Computed values

When O3-NaScO2 is calculated with HSE06 hybrid DFT, the calculated bandgap energy is 5.87 eV.